crystal; space group; system; method; remark; workfunction [eV]
RuAgCu2; P3m1; (11-20) surface, 5.3 Å film; hybrid DFT (HSE06); doubtful; 4.25